Simulation summary

| Formula | Space group | Method | Result |
|---|---|---|---|
| GaAu₂MgSr | I-4m2, no. 119 | r2SCAN meta-GGA | dip position in the reflection spectrum 420 nm; dip reflectivity R_dip 48 % |
| RbFrTeF₆ | P3, no. 143 | r2SCAN meta-GGA | average atomic basin volume of francium from Bader analysis 39.2 Å^3; average atomic basin volume of rubidium from Bader analysis 26.1 Å^3; average atomic basin volume of tellurium from Bader analysis 14.2 Å^3; average atomic basin volume of fluorine from Bader analysis 15.6 Å^3 |
| ZnScVO4 | C2/m | r²SCAN+U | mean combined spin moment of each V atom and the polarization it induces 2 Bohr magnetons |
| Ga₃Zn₂Y₂ | Cmcm, no. 63 | r2SCAN meta-GGA | Zn-site Vzz -2.83 ×10²¹ V/m²; η of the EFG at Zn 0.51; absolute value of the nuclear quadrupole coupling constant of zinc 8.34 MHz; Zn NQR frequency ν_NQR (highest line) 2.39 MHz |